DFT results

With DFT (r2SCAN), we obtain for a Zn atom (bonded to 5 O; 3.85 Å from the defect) at an O vacancy (charge +2; the missing O was bonded to 2 In and 1 Ga; nearest metals In at 2.2 Å, Ga at 2.5 Å, Zn at 3.2 Å, Zn at 3.3 Å and In at 3.3 Å) in non-crystalline In–Ga–Zn oxide with [In]:[Ga]:[Zn] = 5:1:6 (remark: not checked against measurements; a learned potential made the glass; includes a lasting rearrangement of the glass; without the cell's charged background, about 0.2 eV higher per unit of positive charge; with the core hole its sign may differ) a Zn 1s BE shift (initial state only) vs. mean Zn BE of the defect-free film of 0.00 eV and a Zn 1s binding energy shift without final-state effects, relative to the same atom in the absence of the defect of 0.17 eV.
Calculations on a Zn atom (bonded to 4 O; 3.83 Å from the defect) at an O vacancy (charge 0; the missing O was bonded to 1 In, 1 Ga and 2 Zn; nearest metals Zn at 1.5 Å, Ga at 2.0 Å, Zn at 2.3 Å, In at 2.9 Å and Ga at 3.3 Å) in InGaZnO4 in the amorphous state with DFT (r2SCAN) (remark: not checked against measurements; a learned potential made the glass; with the core hole its sign may differ) yield a Zn 1s BE shift (initial state only) vs. mean Zn BE of the defect-free film of 0.56 eV and a Zn 1s binding energy shift without final-state effects, relative to the same atom in the absence of the defect of 0.26 eV.